Simulation summary

gas-phase dissociation Te(NH2)(NEt2) → Te(NH2) + NEt2
functional: PBE0-D3(BJ)//ωB97X-D3(BJ)
remark: not checked against measurements
bond strength (BDE, 0 K): 1.73 eV

cleavage of the AlCl–NiPr2 bond in gas-phase AlCl(NiPr2)
functional: CCSD(T)//ωB97X-D3(BJ)
remark: not checked against measurements
bond strength (BDE, 0 K): 1.86 eV

cleavage of the Fe(CO)3(N2)–CO bond in gas-phase Fe(CO)4(N2)
functional: B2GP-PLYP-D3(BJ)//ωB97X-D3(BJ)
remark: not checked against measurements; the double hybrid and the other functionals disagree; spin-contaminated
bond strength (BDE, 0 K): 3.24 eV

gas-phase dissociation Hf(OMe)4(PMe3) → Hf(OMe)3(PMe3) + OCH3
functional: B2GP-PLYP-D3(BJ)//ωB97X-D3(BJ)
remark: not checked against measurements
bond strength (BDE, 0 K): 5.11 eV

gas-phase dissociation MnCp(C2Me2)(CO) → MnCp(CO) + MeC≡CMe, C2Me2: 2-butyne
functional: B2GP-PLYP-D3(BJ)//ωB97X-D3(BJ)
remark: not checked against measurements; a ground state's spin is unsure; spin-contaminated
bond strength (BDE, 0 K): 1.33 eV

gas-phase dissociation PMe2(NiPr2) → PMe(NiPr2) + CH3
functional: ωB97M-V//ωB97X-D3(BJ)
remark: not checked against measurements
bond strength (BDE, 0 K): 3.05 eV

the gas-phase dissociation AsH2(NiPr2) → AsH(NiPr2) + H
functional: CCSD(T)//ωB97X-D3(BJ)
remark: not checked against measurements
bond strength (BDE, 0 K): 2.77 eV

gas-phase dissociation CoCp(py) → Co(py) + Cp, py: pyridine
functional: ωB97M-V//ωB97X-D3(BJ)
remark: not checked against measurements
bond strength (BDE, 0 K): 3.54 eV

gas-phase dissociation GaCl2(hmds) → GaCl(hmds) + Cl, hmds: bis(trimethylsilyl)amido
functional: ωB97M-V//ωB97X-D3(BJ)
remark: not checked against measurements
bond strength (BDE, 0 K): 4.32 eV

gas-phase dissociation Ge(hmds)(OH) → Ge(hmds) + OH, hmds: bis(trimethylsilyl)amido
functional: B2GP-PLYP-D3(BJ)//ωB97X-D3(BJ)
remark: not checked against measurements
bond strength (BDE, 0 K): 4.37 eV

gas-phase dissociation PtCpMe3 → PtMe3 + Cp
functional: ωB97M-V//ωB97X-D3(BJ)
remark: not checked against measurements
bond strength (BDE, 0 K): 3.25 eV

gas-phase dissociation MoCpH(CO) → MoCp(CO) + H
functional: CCSD(T)//ωB97X-D3(BJ)
remark: not checked against measurements; some of this molecule's thresholds have a large triples correction; a ground state's spin is unsure
bond strength (BDE, 0 K): 2.78 eV

gas-phase dissociation Nb(O)HEt2 → Nb(O)HEt + C2H5
functional: CCSD(T)//ωB97X-D3(BJ)
remark: not checked against measurements; some of this molecule's thresholds have a large triples correction
bond strength (BDE, 0 K): 2.90 eV

gas-phase dissociation Ru(acac)2(cod) → Ru(acac)(cod) + acac, acac: acetylacetonato, cod: 1,5-cyclooctadiene
functional: PBE0-D3(BJ)//ωB97X-D3(BJ)
remark: not checked against measurements
bond strength (BDE, 0 K): 2.75 eV

gas-phase loss of an O atom from WOCl4(thf), giving WCl4(thf), thf: tetrahydrofuran
functional: ωB97M-V//ωB97X-D3(BJ)
remark: not checked against measurements
bond strength (BDE, 0 K): 5.64 eV

the gas-phase dissociation YEt2(OH) → YEt(OH) + C2H5
functional: B2GP-PLYP-D3(BJ)//ωB97X-D3(BJ)
remark: not checked against measurements
bond strength (BDE, 0 K): 2.62 eV